Computed values

S1 Se1 Te2 Zn4 (space group #6), at 1.5 gigapascals by SevenNet-0 (machine-learned potential) → volume per atom 24.8 Å3/atom
ordered InP0.5As0.5 (space group #122), +0.8% isotropic strain within the (100) plane by HSE06 → calculated direct gap E_g,dir 0.634 eV
CsCl-type CaCd by r2SCAN → average DOS within approximately ±0.2 eV of the Fermi level 0.578 states/eV per atom, Fermi-surface average of v_F 8.037 10⁵ m/s
stannite-type copper manganese tin sulfide, +2.25% isotropic strain within the (001) plane by vdW-DF-cx → calculated band gap E_g 0.00 eV [lab value: unstrained Cu2MnSnS4 (stannite, I-42m): band gap = 1.59 eV (direct)]
Al2 Ba1 Hf1 O6 (space group #123) by r2SCAN (remark: doubtful: it includes the strain energy of another functional's geometry) → formation enthalpy -3.20 eV atom⁻¹
As2 Cr1 K1 S7 (space group #5), +1.6% isotropic strain within the (001) plane by PBEsol → highest spin magnetic moment among all atomic sites 2.684 μB, strain-induced change in total energy 2.165 meV/atom, average in-plane stress (σ_xx + σ_yy)/2 (tensile > 0) 0.932 GPa
monoclinic MnSb2S4 (space group #12), +0.75% isotropic strain within the (001) plane by r²SCAN+rVV10 → magnetic moment per atom 0.71 μB/atom
Al1 Cd1 F1 S2 (space group #123) by PET-MAD-S 1.6 (machine-learned potential) → formation enthalpy -1.48 eV atom⁻¹